Crystal  Space group  Method  CBM effective mass [m₀]
Li2MgZnAs2  P-4m2  PBEsol  0.09